Crystal & Case & Functional & Remark & Result \\
\hline
OH-terminated α-cristobalite SiO2(101) bearing 4.9 single Si–OH groups per square nanometer & F atom (bonded to Si of the surface) of adsorbed atomic F, adsorbate coverage of 0.61 per nm² & HSE06 ΔSCF on r2SCAN+rVV10 geometries & its lab check passed, but had no case like this; at best metastable, as a reacted form is lower; a bond of the surface opens & core-level F 1s binding energy (from the vacuum level of the adsorbate-free surface, calibrated to one measured line) 692.26 eV \\
hydroxylated MgO(111), with 13.1 bridging OH per nm² & F atom (in F5W; bonded to W; accepting 2 H bonds from O; one of 5 alike) of reacted WF6 (split into F5OW (with O from the slab, with no bond to the surface) and F (on Mg)), coverage 1.09 per nm² & PBEsol ΔSCF on r2SCAN+rVV10 geometries & its lab check passed, but had no case like this; other products may be lower & core-level F 1s binding energy (from the vacuum level of the adsorbate-free surface, calibrated to one measured line) 687.97 eV \\
amorphous HfO2 with 6.7 OH per nm² & F atom (bonded to C) of intact adsorbed CF2, coverage 0.84 per nm² & PBEsol ΔSCF on r2SCAN+rVV10 geometries & its lab check passed, but had no case like this; one small patch, and a learned potential made the glass; partly dissociated, with a bond stretched by over 18%; at best metastable, as a reacted form is lower; a bond of the surface opens & core-level F 1s binding energy (from the vacuum level of the adsorbate-free surface, calibrated to one measured line) 690.72 eV \\
a-Al2O3 functionalized with OH at 7.2 groups/nm² & F atom (in a molecule with no bond to the surface; bonded to C; F-C 1.31 Å; one of 4 alike) of intact adsorbed hexafluorobutadiene, adsorbate coverage of 0.90 per nm² & HSE06 ΔSCF on r2SCAN+rVV10 geometries & its lab check passed, but had no case like this; one small patch, and a learned potential made the glass; the surface is metastable, as it has a lower form & core-level F 1s binding energy (from the vacuum level of the adsorbate-free surface, calibrated to one measured line) 693.51 eV \\
pristine Ta(110) & F atom (bonded to 2 Ta of the surface) of reacted NF3 (split into N (on Ta) and 3 × F (on Ta)), adsorbate coverage of 0.81 per nm² & PBEsol ΔSCF on r2SCAN+rVV10 geometries & its lab check passed, but had no case like this; other products may be lower & core-level F 1s binding energy (from the Fermi level, calibrated to one measured line) 684.82 eV \\
(0001)-oriented AlN with three-quarters of a monolayer of fluorine atoms, referenced to the topmost aluminum layer & surface F atom (bonded to Al; accepting an H bond from O; level with the adsorbate-free surface's top heavy atom) beside intact adsorbed acetic acid, adsorbate coverage of 1.00 per nm² & HSE06 ΔSCF on r2SCAN+rVV10 geometries & its lab check passed, but had no case like this; the slab has an unscreened polarization field; the slab's own field lowers the top's lines by roughly 0.55 eV against the substrate's; a bond of the surface opens & core-level F 1s binding energy (from the vacuum level of the adsorbate-free surface, calibrated to one measured line) 691.55 eV \\
bare β-Si3N4 (0001) surface & F atom (in F2S; bonded to S; F-S 1.57 Å) of reacted SF6 (split into F2S (on N) and 4 × F (on Si)), adsorbate coverage of 0.67 per nm² & r2SCAN ΔSCF on r2SCAN+rVV10 geometries & its lab check passed, but had no case like this; the surface is metastable, as it has a lower form; other products may be lower & core-level F 1s binding energy (from the vacuum level of the adsorbate-free surface, calibrated to one measured line) 692.87 eV \\
hexagonal La2O3(0001) hydroxylated to 10.0 OH groups/nm² & F atom (bonded to La of the surface; accepting 3 H bonds from O) of reacted XeF2 (split into Xe (with no bond to the surface) and 2 × F (on La)), adsorbate coverage of 0.83 per nm² & PBEsol ΔSCF on r2SCAN+rVV10 geometries & its lab check passed, but had no case like this; one of several forms of this termination; the surface is metastable, as it has a lower form; other products may be lower; a little less sure, as it converged slowly & core-level F 1s binding energy (from the vacuum level of the adsorbate-free surface, calibrated to one measured line) 686.71 eV \\
Si0.5Ge0.5(100) with every Si–Ge dimer saturated by OH (on Si) and H (on Ge), adjacent dimers in a row oppositely oriented & F atom (bonded to Ge of the surface; accepting an H bond from O) of reacted XeF2 (split into Xe (with no bond to the surface), F (on Ge) and F (on Si)), adsorbate coverage of 0.82 per nm² & PBEsol ΔSCF on r2SCAN+rVV10 geometries & its lab check passed, but had no case like this; one random arrangement of the alloy; other products may be lower & core-level F 1s binding energy (from the vacuum level of the adsorbate-free surface, calibrated to one measured line) 688.93 eV \\
SiO2/Si(001) interface & added F atom (bonded to 1 Si at 1.61 Å; 0.6 Å into the amorphous SiO2 from the interface) at a Si dangling bond (backed by three Si, a model of the Pb1 centre) with added F (charge 0; at the interface) in a stack & PBEsol ΔSCF on HSE06 geometries & atoms' shifts narrowly missed their lab check; one small model of the interface & core-level F 1s binding energy (from the valence band maximum of Si, calibrated to one measured line) 685.41 eV \\
GaN(10-10), with one F on each top Ga and one H on each top N & surface F atom (bonded to Hf of the adsorbate; accepting an H bond from N; 0.8 Å above the adsorbate-free surface's top heavy atom) beside reacted HfCl4 (turned into Cl4FHf (with F from the slab, on F and Ga)), coverage 1.01 per nm² & HSE06 ΔSCF on r2SCAN+rVV10 geometries & its lab check passed, but had no case like this; other products may be lower & core-level F 1s binding energy (from the vacuum level of the adsorbate-free surface, calibrated to one measured line) 690.42 eV \\
clean anatase TiO2(101) & F atom (bonded to Mo, and to Ti of the surface; one of 2 alike) of intact adsorbed MoF6, adsorbate coverage of 0.86 per nm² & r2SCAN ΔSCF on r2SCAN+rVV10 geometries & its lab check passed, but had no case like this; at best metastable, as a reacted form is lower & core-level F 1s binding energy (from the vacuum level of the adsorbate-free surface, calibrated to one measured line) 690.65 eV \\